First-principles data

crystal	symmetry	system	experiment	method	remark	result
CsCl-type LaZn	Pm-3m	-	-	PET-MAD-S 1.6 (machine-learned potential)	-	bulk modulus B 43 GPa
CuZnO₂	No. 51	-	-	DFT (PBEsol)	-	DOS near E_F (about ±0.2 eV) 0.352 states/eV per atom
Hf3Zr2N5	C2/m	-	-	DFT (LDA)	-	DOS near E_F (about ±0.4 eV) 0.314 states/eV per atom
IrCoSi₄	No. 166	-	-	DFT (PBE)	-	volume per atom 14.2 Å³/atom
W₂MoSi₆	No. 21	-	-	r2SCAN+rVV10	-	volume per atom 13.3 Å³/atom
lutetium nickel borocarbide (LuNi₂B₂C)	No. 139	point defect N(B), 10% N	-	DFT (PBEsol)	doubtful: the average over energy may be far from the value at the Fermi level itself, and can even change the other way	DOS near E_F (about ±0.4 eV) 0.421 states/eV per atom
ordered In₀.₅Ga₀.₂₅Al₀.₂₅Sb	No. 1	point defect Ge(Ga), 1 in 4	-	PBE+D3	doubtful: it includes the strain energy of another functional's geometry	substitution energy 0.84 eV
Sn₂AsPCl₂	No. 6	two-dimensional crystal, 1 layer	-	r2SCAN+D3(BJ)	-	cleaving energy 0.24 J/m²
MgO	Fm-3m	-	bulk modulus = 160 GPa (periclase, single crystal, 298 K, adiabatic)	CHGNet 0.3.0 (machine-learned potential)	-	bulk modulus B 127 GPa
CdHgBe2S4	P3m1	-	-	DFT (r2SCAN)	-	length of lattice vector a 3.751 angstrom; c-axis length 12.92 angstrom; density 4.844 g/cm^3; average nearest-neighbor distance ⟨d_NN⟩ 2.243 angstrom; mean interatomic distance between beryllium and its 4 nearest neighbouring atoms 2.213 angstrom
CuPt-type In₀.₅Ga₀.₅As	-	(112̄0) surface, 10.4 Å film	bulk In0.5Ga0.5As (alloy, F-43m): band gap = 0.81 eV	HSE03	-	calculated E_g 1.20 eV
Hf₂CN	No. 123	(1 1 0) surface, 6.8 Å film	-	rev-vdW-DF2	-	specific surface energy 2.00 J/m²
Mg₂ZnO₃	No. 11	(1 0 0) surface, 5.1 Å film	-	DFT (r2SCAN)	-	E_vac − E_VBM 6.61 eV
Te	-	(001) film, about 10 Å thick	-	DFT (r2SCAN)	doubtful	DOS near E_F (about ±0.2 eV) 0.590 states/eV per atom
ZrSnGe₂O₈	No. 2	-	-	DFT (r2SCAN)	-	Hill-averaged shear modulus G_H 131.4 GPa; aggregate Young's modulus Y (VRH) 335.2 GPa; Hill-averaged Poisson ratio 0.276; longitudinal wave velocity of the polycrystalline aggregate 7.963 km s⁻¹; polycrystalline shear wave velocity 4.432 km s⁻¹; Debye temperature from elastic wave velocities 682.1 K
ordered Cs₀.₅K₀.₅Br	-	(112̄0)-cut slab, about 7 Å thick, with Rb for the outermost Cs	-	PBE0@PBE	-	calculated smallest valence-to-conduction band gap at the same k-point 5.758 eV